First-principles data

* Ca2F8GeSn in P4mm, No. 99, 2 GPa: HSE06 theoretical E_gap 4.63 eV